Simulation summary

ZrCuAg2 intermetallic in I4/mmm, #139
functional: DFT (r2SCAN)
E_f: 0.06 eV atom⁻¹

Be2CdSSe2 in Cmc21, #36
functional: hybrid DFT (HSE06)
lowest optical-branch frequency at the BZ center (negative for an imaginary mode): 63.99 1/cm